Computed values

Task: estimate the r²SCAN result for La4Zn3Cu (Pmm2).
Answer: ρ$_{calc}$ 6.444 g/cc, mean NN distance 2.933 Å, cell parameter a 3.817 Å, lattice parameter b 4.578 Å, c-axis lattice parameter 12.02 Å and average Zn-site bond length (first coordination sphere) 3.084 Å

Q: What does r²SCAN+rVV10 give for HfW$_4$Se$_5$Te$_5$ (P3m1, #156)?
A: The ρ$_{calc}$ is 8.992 g/cc, the mean NN distance is 2.649 Å, the cell parameter a is 3.517 Å, the c-axis lattice parameter is 33.55 Å and the W-site bond length averaged over the 6 nearest neighbours is 2.632 Å.

Task: estimate the r²SCAN result for TaW8 (I4/mmm).
Answer: ρ$_{calc}$ 18.85 g/cc, mean NN distance 2.740 Å, cell parameter a 9.559 Å, c-axis lattice parameter 3.185 Å and Ta-site bond length averaged over the 8 nearest neighbours 2.780 Å

Q: What does r²SCAN give for YPtAu$_4$ (F$\bar{4}$3m, #216)?
A: The ρ$_{calc}$ is 15.63 g/cc, the mean NN distance is 2.871 Å, the cell parameter a is 7.694 Å and the Pt-site bond length averaged over the 16 nearest neighbours is 3.224 Å.

Task: estimate the r²SCAN result for BaCa$_2$CuSnSiO$_8$ (P3, #143).
Answer: ρ$_{calc}$ 4.875 g/cc, mean NN distance 1.936 Å, cell parameter a 5.568 Å, c-axis lattice parameter 7.051 Å and Cu-site bond length averaged over the 6 nearest neighbours 2.099 Å

Q: What does GGA-PBEsol give for CsNa$_2$NbSe$_4$ (I$\bar{4}$2m, #121)?
A: The ρ$_{calc}$ is 3.776 g/cc, the mean NN distance is 2.682 Å, the cell parameter a is 7.558 Å, the c-axis lattice parameter is 9.050 Å and the Nb-site bond length averaged over the 4 nearest neighbours is 2.401 Å.

Q: What does GGA-PBEsol give for Y$_2$OsNiGe$_4$ (Amm2, #38)?
A: The ρ$_{calc}$ is 8.177 g/cc, the mean NN distance is 2.523 Å, the cell parameter a is 4.233 Å, the lattice parameter b is 4.091 Å, the c-axis lattice parameter is 16.82 Å and the Os-site bond length averaged over the 5 nearest neighbours is 2.447 Å.

Q: What does GGA-PBEsol give for Sc$_5$Co$_4$Sb (P4/mmm, #123)?
A: The ρ$_{calc}$ is 5.978 g/cc, the mean NN distance is 2.700 Å, the cell parameter a is 3.077 Å, the c-axis lattice parameter is 17.08 Å and the Sb-site bond length averaged over the 12 nearest neighbours is 3.168 Å.

Q: What does r²SCAN give for Y$_3$RhPd$_2$Ga$_3$ (P$\bar{6}$2m, #189)?
A: The ρ$_{calc}$ is 7.525 g/cc, the mean NN distance is 2.755 Å, the cell parameter a is 7.258 Å, the c-axis lattice parameter is 3.829 Å and the Y-site bond length averaged over the 13 nearest neighbours is 3.187 Å.

Task: estimate the HSE result for Cs2NaRhF6 (Fm-3m, #225).
Answer: ρ$_{calc}$ 4.932 g/cc, mean NN distance 2.260 Å, cell parameter a 8.798 Å and Na-site bond length averaged over the 6 nearest neighbours 2.404 Å

Q: What does GGA-PBEsol give for CoPt$_2$Zn (P4mm, #99)?
A: The ρ$_{calc}$ is 15.91 g/cc, the mean NN distance is 2.571 Å, the cell parameter a is 2.735 Å, the c-axis lattice parameter is 7.179 Å and the Pt-site bond length averaged over the 12 nearest neighbours is 2.719 Å.

Q: What does GGA-PBEsol give for ordered Na$_{0.5}$Li$_{0.5}$In$_{0.5}$Ga$_{0.5}$S$_2$ (C2, #5)?
A: The ρ$_{calc}$ is 3.051 g/cc, the mean NN distance is 2.368 Å, the cell parameter a is 8.351 Å, the lattice parameter b is 10.86 Å, the c-axis lattice parameter is 13.03 Å and the conventional unit cell angle β is 108.7 degrees.

Q: What does r²SCAN give for PtTi (P2$_1$3, #198)?
A: The ρ$_{calc}$ is 12.51 g/cc, the mean NN distance is 2.630 Å, the cell parameter a is 5.053 Å and the Ti-site bond length averaged over the 7 nearest neighbours is 2.701 Å.

Task: estimate the GGA-PBEsol result for CuAu$_2$Sb (Pmmm, #47).
Answer: ρ$_{calc}$ 12.19 g/cc, mean NN distance 2.638 Å, cell parameter a 3.845 Å, lattice parameter b 3.888 Å, c-axis lattice parameter 5.277 Å and Cu-site bond length averaged over the 6 nearest neighbours 2.702 Å

Q: What does GGA-PBEsol give for Ag9NTe3 (Pm-3m)?
A: The ρ$_{calc}$ is 8.710 g/cc, the mean NN distance is 2.590 Å, the cell parameter a is 6.389 Å and the average Ag-site bond length (first coordination sphere) is 2.883 Å.

Task: estimate the GGA-PBEsol result for Cr$_2$MoNb$_2$N$_5$ (P1, #1).
Answer: ρ$_{calc}$ 7.907 g/cc, mean NN distance 2.037 Å, cell parameter a 5.203 Å, lattice parameter b 5.984 Å, c-axis lattice parameter 6.688 Å and Mo-site bond length averaged over the 6 nearest neighbours 2.173 Å